Computed values

N on O's site near the interface of SiO2 on Si(001), 1.3 Å into the amorphous SiO2 from interface 2, at a site bonded to 2 Si by HSE06 (remark: one site in one model) => net spin moment (charge state +1) 0.00 μB, length of the N atom's shortest bond, to Si (charge state +1) 1.669 Å, intrinsic atomic orbital (IAO) charge of the N atom (charge state +1) -1.03 e
Ga vacancy near the interface between Al2SiO5 and GaN(0001), 0.8 Å into GaN from interface 1, Ga-polarity (0001) face of GaN touching Al2SiO5, 3 bonds to N and 1 to O by HSE06 (remark: one site in one model; a broken-symmetry spin state) => net spin moment (charge state 0) 1 μB, shortest distance across the vacancy, O-N (charge state 0) 3.18 Å, largest Hirshfeld spin of one atom, on N (charge state 0) 0.78 μB
indium dangling bond with two P neighbours and one O neighbour plus an added H atom, near a HfO2/InP(001) (In-terminated) interface, in the InP layer, 1.0 Å from its lower cation-terminated (001) boundary with HfO2 (interface 2) by HSE06 (remark: one site in one model) => net spin moment (charge state 0) 0.00 μB
interstitial H near the interfaces of ZrO2 over SiO2 on Si(001), 0.7 Å into the amorphous SiO2 from interface 1, the upper (001) face of Si against SiO2, bonded to 2 Si at charge +1, bonded to 1 Zr at charge -1 by HSE06 (remark: one site in one model; its depth differs with its charge) => net spin moment (charge state -1) 0.00 μB, length of the H atom's shortest bond, to Zr (charge state -1) 1.834 Å, intrinsic atomic orbital (IAO) charge of the H atom (charge state -1) -0.27 e
an O vacancy with 2 N in place of 2 O beside it near the interface of amorphous SiO2 on amorphous InGaZnO4, 0.3 Å into the amorphous SiO2 from interface 1 by HSE06 (remark: one site in one model; involves a charge at which two N have bonded as N2 or its anion; the defect moves or rebonds away from this site) => net spin moment (charge state +3) 1 μB, largest Hirshfeld spin of one atom, on N (charge state +3) 0.56 μB
S-on-O substitution near the interface between an amorphous HfO2 overlayer and a MoS2 monolayer, a-HfO2 side, 0.9 Å from interface 2, site with 3 Hf nearest neighbors by HSE06+D3(BJ) (remark: one site in one model) => net spin moment (charge state +3) 1 μB, length of the S atom's shortest bond, to O (charge state +3) 1.610 Å, intrinsic atomic orbital (IAO) charge of the S atom (charge state +3) 0.33 e, largest Hirshfeld spin of one atom, on S (charge state +3) 0.54 μB
V_N + 2H defect close to the interface of Si3N4 on the polar faces of Al0.25Ga0.75N, amorphous Si3N4 on Al0.25Ga0.75N(0001) (metal polarity), interface 1, 1.2 Å into the Si3N4 by HSE06 (remark: one site in one model) => net spin moment (charge state -1) 0.00 μB
V_Al near the interface of coherently strained Al0.25Ga0.75N on GaN(0001), 6.1 Å deep in Al0.25Ga0.75N, from interface 2 (N-polar (000-1) GaN against Al0.25Ga0.75N), 4-fold N coordinated by HSE06 (remark: one site in one model; the defect moves or rebonds away from this site) => net spin moment (charge state +3) 0.00 μB, shortest distance across the vacancy, N-N (charge state +3) 1.26 Å